First-principles data

- PbF4 (I4122): PBE enthalpy of formation -1.80 eV per atom; vs experiment: PbF4 (I4/mmm): formation enthalpy = -225.1 kcal/mol (single crystal, 298 K)